- AgHg3F7 in C2/m: r²SCAN formation energy per atom -1.48 eV per atom